DFT results

A N-on-Ga antisite in wurtzite GaN in P6$_3$mc (charge +3, spin 1/2, about Cs symmetry, nucleus: Ga with 4 N at 1.93 to 1.95 Å, 1.95 Å from the atom with the most spin) was studied in HSE (remark: the isotropic part lacks core polarization), where its isotropic ⁶⁹Ga hyperfine coupling a equals -95.0 MHz and its axial ⁶⁹Ga hyperfine coupling b (A∥ = a + 2b) equals 3.50 MHz.